Simulation summary

Calculations on the (10-10) surface of MnCu4In (space group P63mc) (4.2 Å film) with DFT-PBEsol yield a net moment of 0.68 μB/atom. With r²SCAN+D4, we obtain for selenium replacing sulfur (site 1 of 2) in Ga3In3S2Te4 (space group Cm, No. 8) (1 of 6 replaced) (remark: doubtful: it includes the strain energy of another functional's geometry) a substitution energy of 0.07 eV. With DFT-PBEsol, we obtain for lutetium replacing titanium in Cr2Ti (space group Fd-3m, No. 227) (1 of 8 replaced) a density of states within about 0.4 eV of the Fermi level of 0.757 states/eV per atom. With DFT-PBEsol, we obtain for a neutral Cm monovacancy in CmPd3 (space group Pm-3m, No. 221) (32-atom supercell) (remark: doubtful) a density of states within about 0.4 eV of the Fermi level of 0.841 states/eV per atom. With DFT (LDA), we obtain for Ni2Co3Rh2Ir (space group C2/m, No. 12) a calculated band gap of 0.00 eV. Calculations on a neutral arsenic monovacancy in Be2SrPAs (space group I4mm, No. 107) (pure-element reservoirs, 25-atom supercell) with DFT-HSE06 (remark: doubtful: it includes the strain energy of another functional's geometry) yield a defect formation energy of 3.40 eV. With DFT-HSE06, we obtain for CuGeNO (space group Pmc2_1, No. 26) a calculated smallest direct gap of 2.736 eV. With DFT-HSE06, we obtain for a neutral aluminum monovacancy (site 5 of 6) in Al3GaAs4 (space group P3m1, No. 156) (pure-element reservoirs, 64-atom supercell) (remark: doubtful: it includes the strain energy of another functional's geometry) a defect formation energy of 4.69 eV. With DFT-PBEsol, we obtain for IrFeYSi2(100) surface (space group I-4m2, No. 119) (d_slab = 4.0 Å) a density of states within about 0.2 eV of the Fermi level of 0.887 states/eV per atom, a spin polarisation near the Fermi level of -16.90 % and a largest spin moment on one atom of 2.210 μB. With HSEsol, we obtain for chalcopyrite cadmium tin phosphide (space group I-42d, No. 122) a calculated band gap of 1.23 eV. When it is measured, the band gap is 1.17 eV (chalcopyrite, direct, lowest interband transition A). With MACE-MPA-0 (machine-learned potential), we obtain for Al4Lu3LaO12 (space group Im-3m, No. 229) (remark: doubtful: the cell and its end members may not have kept one structure) an energy of mixing from LaAlO3 and LuAlO3 in the Pm-3m structure of 11.07 meV/atom. Calculations on Co substituting for Ag in LaAgCdP2 (space group P3m1) (1 in 9) with WC (remark: doubtful: it includes the strain energy of another functional's geometry) yield a substitution energy of 0.75 eV. Calculations on the (11-20) surface of CsGeSbBr6 (space group P312) (7.2 Å film) with DFT-HSE06 yield an electron affinity of 3.18 eV. Calculations on GaRu3Sc4(10-10) surface (space group R-3m, No. 166) (d_slab = 3.9 Å) with WC yield a density of states within about 0.2 eV of the Fermi level of 0.716 states/eV per atom. Calculations on Pd3Cu2Au3 (space group Amm2) with DFT (LDA) yield a density of states within about 0.4 eV of the Fermi level of 0.573 states/eV per atom. With DFT-r2SCAN, we obtain for Ag6Au3Cu (space group C2, No. 5) a density of 12.83 g/cm³, a mean distance to the nearest neighbour of 2.817 Å, a lattice constant a of 5.010 Å, a lattice constant b of 14.34 Å, a lattice constant c of 5.001 Å and a β of the conventional cell of 110.3 °.